Computed values

compound & symmetry & case & theory & remark & result \\
\hline
La3GeS2 & P-3m1 & (11-20) surface, 10.6 Å film & SOGGA & - & work function 2.86 eV \\
LiNi2Si & Fm-3m & (110) surface, 7.7 Å film & HSE & doubtful: it includes the strain energy of another functional's geometry & surface energy 1.28 J/m² \\
TiCrIr6 & P-6m2 & - & v2-sregTM & - & density of states within about 0.4 eV of the Fermi level 0.606 states/eV per atom \\
Zr$_2$TaSe$_5$Te & #8 & - & optPBE-vdW & - & density of states within about 0.2 eV of the Fermi level 0.402 states/eV per atom \\